Simulation summary

rhodium aluminide (#221), Si diffusing by the vacancy mechanism, Al sublattice, paired with V_Al, rich limits at the elemental references or the onset of spontaneous vacancy formation, other compounds not considered
functional: RPBE on r2SCAN geometries
remark: the same calculation in r2SCAN missed its lab check; diffusion in real samples may be far faster
Q with thermal equilibrium vacancies (Rh-rich limit): 1.76 eV
Q with thermal equilibrium vacancies (Al-rich limit): 3.34 eV

tantalum nitride (#189), Be diffusing by the vacancy mechanism, Ta sublattice, paired with V_Ta, rich limits at the elemental references or the onset of spontaneous vacancy formation, other compounds not considered
functional: PBEsol on r2SCAN geometries
remark: the same calculation in r2SCAN missed its lab check; may not be converged with the cell's size; diffusion in real samples may be far faster
Q with thermal equilibrium vacancies (Ta-rich limit): 6.99 eV
Q with thermal equilibrium vacancies (N-rich limit): 4.30 eV

niobium disilicide (#180), In diffusing by the vacancy mechanism, Si sublattice, paired with V_Si, rich limits at the elemental references or the onset of spontaneous vacancy formation, other compounds not considered
functional: PBEsol on r2SCAN geometries
remark: the same calculation in r2SCAN missed its lab check; diffusion in real samples may be far faster
Q with thermal equilibrium vacancies (Nb-rich limit): 2.48 eV
Q with thermal equilibrium vacancies (Si-rich limit): 3.46 eV

W (Im-3m), Be migration by the vacancy mechanism, on W's site, paired with a vacancy of W
functional: DFT (r2SCAN)
remark: this method missed its lab check on differences between solutes
activation energy of diffusion with equilibrium vacancies: 5.41 eV
Q at fixed vacancy concentration: 1.80 eV

Nb (Im-3m), Li migration by the vacancy mechanism, on Nb's site, paired with a vacancy of Nb
functional: DFT (r2SCAN)
remark: this method missed its lab check on differences between solutes
activation energy of diffusion with equilibrium vacancies: 3.18 eV
Q at fixed vacancy concentration: 0.40 eV

divanadium nitride (#162), Ge diffusing by the vacancy mechanism, substitutional on the V site, paired with a V vacancy, chemical potentials limited by the elemental phases or spontaneous vacancy formation, competing compounds neglected
functional: PBEsol on r2SCAN geometries
remark: the same calculation in r2SCAN missed its lab check; diffusion in real samples may be far faster
Q with thermal equilibrium vacancies (V-rich limit): 5.37 eV
Q with thermal equilibrium vacancies (N-rich limit): 3.68 eV

titanium disilicide (#63), Au diffusing by the vacancy mechanism, Si-site substitution plus Si vacancy, a < c < b cell convention, element-rich limits at the elemental phases or spontaneous vacancy onset, ignoring other compounds
functional: RPBE on r2SCAN geometries
remark: the same calculation in r2SCAN missed its lab check; diffusion in real samples may be far faster
Q with thermal equilibrium vacancies (Ti-rich limit): 1.08 eV
Q with thermal equilibrium vacancies (Si-rich limit): 1.77 eV

NbAl3 (I4/mmm), Y migration by the vacancy mechanism, on Al's site, paired with a vacancy of Al, rich limits set by the pure elements or spontaneous vacancies, ignoring other compounds
functional: RPBE on r2SCAN geometries
remark: the same calculation in r2SCAN missed its lab check; diffusion in real samples may be far faster
Q with thermal equilibrium vacancies (Nb-rich limit): 2.79 eV
Q with thermal equilibrium vacancies (Al-rich limit): 3.35 eV

trimolybdenum silicide (#223), Cd diffusing by the vacancy mechanism, Mo sublattice, paired with V_Mo, rich limits at the elemental references or the onset of spontaneous vacancy formation, other compounds not considered
functional: optB86b-vdW on r2SCAN geometries
remark: the same calculation in r2SCAN missed its lab check; an upper bound; diffusion in real samples may be far faster
Q with thermal equilibrium vacancies (Mo-rich limit): 3.95 eV
Q with thermal equilibrium vacancies (Si-rich limit): 3.54 eV

molybdenum monocarbide (#187), Zr diffusing by the vacancy mechanism, Mo sublattice, paired with V_Mo, rich limits at the elemental references or the onset of spontaneous vacancy formation, other compounds not considered
functional: optB86b-vdW on r2SCAN geometries
remark: the same calculation in r2SCAN missed its lab check; diffusion in real samples may be far faster
Q with thermal equilibrium vacancies (Mo-rich limit): 8.69 eV
Q with thermal equilibrium vacancies (C-rich limit): 8.24 eV

dinickel silicide (#62), Li diffusing by the vacancy mechanism, Ni-site species + V_Ni pair, cell setting b < a < c, chemical-potential range cut off by elemental precipitation or spontaneous vacancies, stability against other compounds not imposed
functional: PBEsol on r2SCAN geometries
remark: the same calculation in r2SCAN missed its lab check; diffusion in real samples may be far faster
Q with thermal equilibrium vacancies (Ni-rich limit): 2.57 eV
Q with thermal equilibrium vacancies (Si-rich limit): 1.64 eV

TiB2 (P6/mmm), Rh migration by the vacancy mechanism, on Ti's site, paired with a vacancy of Ti, rich limits set by the pure elements or spontaneous vacancies, ignoring other compounds
functional: RPBE on r2SCAN geometries
remark: the same calculation in r2SCAN missed its lab check; may not be converged with the cell's size; diffusion in real samples may be far faster
Q with thermal equilibrium vacancies (Ti-rich limit): 9.51 eV
Q with thermal equilibrium vacancies (B-rich limit): 6.40 eV

Ru2Al3 (#139), Os diffusing by the vacancy mechanism, Al sublattice, paired with V_Al, rich limits at the elemental references or the onset of spontaneous vacancy formation, other compounds not considered
functional: optB86b-vdW on r2SCAN geometries
remark: the same calculation in r2SCAN missed its lab check; an upper bound; diffusion in real samples may be far faster
Q with thermal equilibrium vacancies (Ru-rich limit): 2.22 eV
Q with thermal equilibrium vacancies (Al-rich limit): 3.34 eV

tungsten carbide (#187), vanadium diffusing by the vacancy mechanism, W sublattice, paired with V_W, rich limits at the elemental references or the onset of spontaneous vacancy formation, other compounds not considered
functional: RPBE on r2SCAN geometries
remark: the same calculation in r2SCAN missed its lab check; diffusion in real samples may be far faster
Q with thermal equilibrium vacancies (W-rich limit): 9.49 eV
Q with thermal equilibrium vacancies (C-rich limit): 9.08 eV

ruthenium monosilicide (#221), Sn diffusing by the vacancy mechanism, Si sublattice, paired with V_Si, rich limits at the elemental references or the onset of spontaneous vacancy formation, other compounds not considered
functional: RPBE on r2SCAN geometries
remark: the same calculation in r2SCAN missed its lab check; diffusion in real samples may be far faster
Q with thermal equilibrium vacancies (Ru-rich limit): 1.99 eV
Q with thermal equilibrium vacancies (Si-rich limit): 2.46 eV

nickel disilicide (#225), W diffusing by the vacancy mechanism, Ni sublattice, paired with V_Ni, rich limits at the elemental references or the onset of spontaneous vacancy formation, other compounds not considered
functional: DFT (r2SCAN)
remark: this method missed its lab check; diffusion in real samples may be far faster
Q with thermal equilibrium vacancies (Ni-rich limit): 5.30 eV
Q with thermal equilibrium vacancies (Si-rich limit): 4.96 eV

ScAl (Pm-3m), Ni migration by the vacancy mechanism, on Al's site, paired with a vacancy of Al, rich limits set by the pure elements or spontaneous vacancies, ignoring other compounds
functional: RPBE on r2SCAN geometries
remark: the same calculation in r2SCAN missed its lab check; the whole cell distorts, so it may depend on the cell's size; diffusion in real samples may be far faster
Q with thermal equilibrium vacancies (Sc-rich limit): 2.33 eV
Q with thermal equilibrium vacancies (Al-rich limit): 3.20 eV

HfN (Fm-3m), Sb migration by the vacancy mechanism, on N's site, paired with a vacancy of N, rich limits set by the pure elements or spontaneous vacancies, ignoring other compounds
functional: optB86b-vdW on r2SCAN geometries
remark: the same calculation in r2SCAN missed its lab check; diffusion in real samples may be far faster
Q with thermal equilibrium vacancies (Hf-rich limit): 2.88 eV
Q with thermal equilibrium vacancies (N-rich limit): 4.54 eV

ruthenium (#194), Os diffusing by the vacancy mechanism, Ru-site substitutional–vacancy pair, vacancy also on the Ru site
functional: DFT (r2SCAN)
remark: this method missed its lab check on differences between solutes
activation energy of diffusion with equilibrium vacancies: 5.49 eV
Q at fixed vacancy concentration: 2.67 eV

Ti2CN (#141), Mn diffusing by the vacancy mechanism, ordered alloy, substitutional on the Ti site, paired with a Ti vacancy
functional: RPBE on r2SCAN geometries
remark: the same calculation in r2SCAN missed its lab check; diffusion in real samples may be far faster
E_a for diffusion, equilibrium c_v, vs. bulk Ti: 8.60 eV

platinum dialuminide (#225), Li diffusing by the vacancy mechanism, Al sublattice, paired with V_Al, rich limits at the elemental references or the onset of spontaneous vacancy formation, other compounds not considered
functional: DFT (r2SCAN)
remark: this method missed its lab check; diffusion in real samples may be far faster
Q with thermal equilibrium vacancies (Pt-rich limit): 2.00 eV
Q with thermal equilibrium vacancies (Al-rich limit): 3.45 eV

OsAl (Pm-3m), Li migration by the vacancy mechanism, on Os's site, paired with a vacancy of Os, rich limits set by the pure elements or spontaneous vacancies, ignoring other compounds
functional: DFT (r2SCAN)
remark: this method missed its lab check; an upper bound; diffusion in real samples may be far faster
Q with thermal equilibrium vacancies (Os-rich limit): 4.11 eV
Q with thermal equilibrium vacancies (Al-rich limit): 3.22 eV

tantalum disilicide (#180), Sb diffusing by the vacancy mechanism, Si sublattice, paired with V_Si, rich limits at the elemental references or the onset of spontaneous vacancy formation, other compounds not considered
functional: optB86b-vdW on r2SCAN geometries
remark: the same calculation in r2SCAN missed its lab check; diffusion in real samples may be far faster
Q with thermal equilibrium vacancies (Ta-rich limit): 1.76 eV
Q with thermal equilibrium vacancies (Si-rich limit): 2.44 eV

HfC (Fm-3m), In migration by the vacancy mechanism, on C's site, paired with a vacancy of C, rich limits set by the pure elements or spontaneous vacancies, ignoring other compounds
functional: PBEsol on r2SCAN geometries
remark: the same calculation in r2SCAN missed its lab check; diffusion in real samples may be far faster
Q with thermal equilibrium vacancies (Hf-rich limit): 3.46 eV
Q with thermal equilibrium vacancies (C-rich limit): 4.68 eV